Simulation summary

formula & case & functional & remark & electric quadrupole coupling constant C_Q of the O-17 nucleus [MHz] \\
\hline
a-InGaZnO$_4$ (cooling rate 3 K/ps) & O atom (bonded to 2 In, 1 Ga and 1 Zn at 1.85 to 2.19 Å), pristine, quenched model 8 & HSE06 on r2SCAN geometries & such values missed their lab check; a learned potential made the glass & 2.34 \\
amorphous indium gallium zinc oxide with an atomic ratio of In:Ga:Zn = 2:2:1 & O atom (bonded to 2 In and 1 Ga at 1.87 to 2.09 Å), pristine, quenched model 6 & HSE06 on r2SCAN geometries & such values missed their lab check; a learned potential made the glass & 4.04 \\
amorphous In-Ga-Zn oxide (In:Ga:Zn = 1:3:2) & O atom (bonded to 1 In, 1 Ga and 1 Zn; 3.24 Å from the defect) at an O vacancy holding one H (charge -1; as H on metal; the missing O was bonded to 1 In and 2 Ga; nearest metals Ga at 1.5 Å, Ga at 1.7 Å, In at 2.7 Å, Zn at 3.1 Å and In at 3.5 Å) & HSE06 on r2SCAN geometries & such values missed their lab check; a learned potential made the glass; metals trap two of the electrons, and in HSE06 such forms are almost never as stable as charge +1 & 4.88 \\
a-InGaO (In:Ga = 1:1) & O atom (bonded to 3 Ga; 3.24 Å from the defect) at an O vacancy holding one H (charge -1; as H on metal; the missing O was bonded to 3 In and 1 Ga; nearest metals Ga at 1.7 Å, In at 1.8 Å, In at 2.5 Å, Ga at 3.6 Å and Ga at 3.7 Å) & LAK on r2SCAN geometries & such values missed their lab check; a learned potential made the glass; metals trap two of the electrons, and in HSE06 such forms are almost never as stable as charge +1 & 4.70 \\